With ωB97M-V/SMD//B3LYP-D4, we obtain for the first transition state in the aqueous cleavage of the Si-O bond of Si(OH)2-O in the ring Si(OH)2O(SiH2O)3 (a cluster model of SiO2) by HF with HCl (3 further explicit waters, etchant at 1 mol/L, its parts already together, associative path; at this point: Si-F forms and 3 H transfers) a Wiberg bond index of the Si–O bond to the leaving group of 0.75, an IAO atomic charge at the Si centre of 1.93 e, a partial charge on the leaving oxygen from intrinsic atomic orbital analysis of -1.01 e and a Wiberg index of the developing Si···F bond of 0.17. With ωB97M-V/SMD//B3LYP-D4, we obtain for the third transition state for Si–O bond cleavage in Si(OSiH<sub>3</sub>)(OH)<sub>2</sub>-OSiH<sub>3</sub> (SiO<sub>2</sub> cluster model) by H<sub>3</sub>PO<sub>4</sub> in water (2 further explicit waters, etchant at 1 mol/L, associative path; at this point: Si-O breaks) a Wiberg bond index of the Si–O bond to the leaving group of 0.18, an IAO atomic charge at the Si centre of 1.92 e and a partial charge on the leaving oxygen from intrinsic atomic orbital analysis of -0.88 e. With ωB97M-V/SMD//B3LYP-D4, we obtain for the third transition state in the aqueous cleavage of the Si-O bond of Si(OH)3-OB(OH)2 (a cluster model of borosilicate glass) by HF with HCl (3 further explicit waters, etchant at 1 mol/L, its parts already together, associative path; at this point: Si-O breaks) a Wiberg bond index of the Si–O bond to the leaving group of 0.21, an IAO atomic charge at the Si centre of 1.98 e and a partial charge on the leaving oxygen from intrinsic atomic orbital analysis of -0.72 e. Calculations on the second transition state in the aqueous cleavage of the Si-O bond of SiF3-OZr(OH)3 (a cluster model of a silicate of Zr) by F⁻ (3 further explicit waters, etchant at 1 mol/L, associative path; at this point: 2 H transfers) with ωB97M-V/SMD//B3LYP-D4 yield a Wiberg bond index of the Si–O bond to the leaving group of 0.73, an IAO atomic charge at the Si centre of 2.03 e and a partial charge on the leaving oxygen from intrinsic atomic orbital analysis of -0.95 e. With ωB97M-V/SMD//B3LYP-D4, we obtain for the third reaction intermediate for water-induced rupture of the Si-O bond in a Si(OH)<sub>2</sub>F-OSiH<sub>3</sub> cluster representing SiO<sub>2</sub>, in aqueous solution (6 further explicit waters, in pure water, associative path; at this point: adduct) a Wiberg bond index of the Si–O bond to the leaving group of 0.37, an IAO atomic charge at the Si centre of 1.92 e and a partial charge on the leaving oxygen from intrinsic atomic orbital analysis of -0.86 e. With ωB97M-V/SMD//B3LYP-D4, we obtain for the third transition state in the aqueous cleavage of the Si-O bond of SiF3-OSn(OH)3 (a cluster model of a silicate of Sn) by HF (3 further explicit waters, etchant at 1 mol/L, associative path; at this point: Si-O forms) a Wiberg bond index of the Si–O bond to the leaving group of 0.58, an IAO atomic charge at the Si centre of 2.06 e, a partial charge on the leaving oxygen from intrinsic atomic orbital analysis of -0.83 e and a Wiberg index of the developing Si···O bond of 0.05. Calculations on the second intermediate in the aqueous cleavage of the Si-O bond of Si(OH)3-OSi(NH2)3 (a cluster model of silicon oxynitride) by water (helped by H3PO4) (3 further explicit waters, etchant at 1 mol/L, associative path; at this point: adduct) with ωB97M-V/SMD//B3LYP-D4 yield a Wiberg bond index of the Si–O bond to the leaving group of 0.32, an IAO atomic charge at the Si centre of 1.89 e and a partial charge on the leaving oxygen from intrinsic atomic orbital analysis of -0.85 e. Calculations on the first transition state in the aqueous cleavage of the Si-O bond of Si(C(CH3)3)(OH)2-OSiH3 (a cluster model of a low-k film or a silane's monolayer) by HF with H3O⁺ (3 further explicit waters, etchant at 1 mol/L, its parts already together, associative path; at this point: Si-F forms and 3 H transfers) with ωB97M-V/SMD//B3LYP-D4 yield a Wiberg bond index of the Si–O bond to the leaving group of 0.76, an IAO atomic charge at the Si centre of 1.78 e, a partial charge on the leaving oxygen from intrinsic atomic orbital analysis of -0.99 e and a Wiberg index of the developing Si···F bond of 0.18. Calculations on the first transition state in the aqueous cleavage of the Si-O bond of Si(CH2CH2CF3)(CH3)2-OSiH3 (a cluster model of a silylated oxide or low-k film) by F⁻ (3 further explicit waters, etchant at 1 mol/L, associative path; at this point: Si-F forms) with ωB97M-V/SMD//B3LYP-D4 yield a Wiberg bond index of the Si–O bond to the leaving group of 0.56, an IAO atomic charge at the Si centre of 1.54 e, a partial charge on the leaving oxygen from intrinsic atomic orbital analysis of -1.01 e and a Wiberg index of the developing Si···F bond of 0.17. With ωB97M-V/SMD//B3LYP-D4, we obtain for the second intermediate in the aqueous cleavage of the Si-O bond of SiF3-OGa(OH)2(H2O) (a cluster model of a silicate of Ga) by acid hydrolysis with H3O⁺ (3 further explicit waters, etchant at 1 mol/L, associative path; at this point: adduct) a Wiberg bond index of the Si–O bond to the leaving group of 0.78, an IAO atomic charge at the Si centre of 1.97 e and a partial charge on the leaving oxygen from intrinsic atomic orbital analysis of -1.03 e.